Simulation summary

Formula  Symmetry  Case  Functional  Remark  Result
BAs  F-43m  in hydrostatic tension  RPBE  -  σ_hyd (tensile, mean linear strain 12%) 20.1 GPa; σ_hyd (tensile, mean linear strain 14%) 20.5 GPa; σ_hyd (tensile, mean linear strain 16%) 20.5 GPa; σ_hyd (tensile, mean linear strain 18%) 20.3 GPa; σ_hyd (tensile, mean linear strain 20%) 19.8 GPa
tetragonal titanium monoaluminide  P4/mmm, #123  L1_0 phase, triaxial tension with equal principal stresses  DFT (r2SCAN)  run without spin, though a magnetic state lies lower at the highest stress  σ_hyd (tensile, mean linear strain 0.8%) 2.76 GPa; σ_hyd (tensile, mean linear strain 2%) 6.40 GPa; σ_hyd (tensile, mean linear strain 4%) 11.3 GPa; σ_hyd (tensile, mean linear strain 6%) 15.0 GPa; σ_hyd (tensile, mean linear strain 8%) 17.7 GPa; σ_hyd (tensile, mean linear strain 10%) 19.5 GPa
cubic niobium mononitride  Fm3̄m, #225  under negative hydrostatic pressure  RPBE  in r2SCAN the structure is unstable, or nearly so, even before it's strained  σ_hyd (tensile, mean linear strain 0.8%) 6.64 GPa; σ_hyd (tensile, mean linear strain 2%) 15.2 GPa; σ_hyd (tensile, mean linear strain 4%) 26.5 GPa; σ_hyd (tensile, mean linear strain 6%) 34.6 GPa; σ_hyd (tensile, mean linear strain 8%) 40.2 GPa; σ_hyd (tensile, mean linear strain 10%) 43.9 GPa
cubic ruthenium monosilicide  Pm3̄m, #221  under negative hydrostatic pressure  DFT (PBEsol)  past the first instability in r2SCAN  σ_hyd (tensile, mean linear strain 18%) 41.1 GPa
orthorhombic titanium disilicide  Fddd, #70  C54 structure with b shortest and c longest, loaded in isotropic tension  RPBE  past the first instability in r2SCAN  σ_hyd (tensile, mean linear strain 14%) 19.8 GPa; σ_hyd (tensile, mean linear strain 16%) 19.5 GPa; σ_hyd (tensile, mean linear strain 18%) 18.8 GPa